Co2PtNi (space group C2/m) (+2.4% equibiaxial strain in (001)) was studied in SCAN, where its net spin moment equals 1.24 μ_B/atom.

ScAg4 (space group I4/m) was studied in PBE, where its Fermi-level density of states equals 0.362 states/eV per atom.

Within PBE, GdLaRu4Si4 (space group Cmmm) is found to have a net spin moment of 0.71 μ_B/atom.

Within SevenNet-0 (machine-learned potential), SnWO5 (space group Pm) (-0.75% equibiaxial strain in (001)) is found to have a V/N of 14.1 Å³/atom.

Within PBEsol, LaRu3Si2 (space group P6/mmm) (+2.4% equibiaxial strain in (0001)) is found to have a D(E) averaged from about 0.2 eV below to about 0.2 eV above E_F of 0.763 states/eV per atom, a strain energy of 5.580 meV/atom and a direction-averaged in-plane stress σ_ip (positive for tension) of 1.595 GPa.

InBAs2 (space group P-4m2) (+4.5% equibiaxial strain in (001)) was studied in LDA, where its computed band gap equals 0.00 eV.

Cs2AgAuI3Cl3 (space group Fmm2) was studied in PET-OMat-S+D3(BJ) (machine-learned potential), where its V/N equals 35.7 Å³/atom.

InGaAlN3 (space group Imm2) (+1.2% biaxial strain in the (001) plane) was studied in HSE06@PBE, where its computed band gap equals 2.30 eV.

Y3Al5N8 (space group Cm) was studied in PBEsol, where its electron effective mass m* equals 0.29 m_0.

Zn3InAlO6 (space group R3m) (+1% equibiaxial strain in (0001)) was studied in r2SCAN, where its strain energy equals 1.845 meV/atom and its direction-averaged in-plane stress σ_ip (positive for tension) equals 2.673 GPa.

GeSi2N4 (space group Cc) (+1% biaxial strain in the (001) plane) was studied in HSE06@PBE, where its computed lowest direct band-gap energy E_dir equals 4.776 eV.

Sr2RuO2S2 (space group I4/mmm) (+1.5% equibiaxial strain in (110)) was studied in PBEsol, where its V/N equals 17.4 Å³/atom.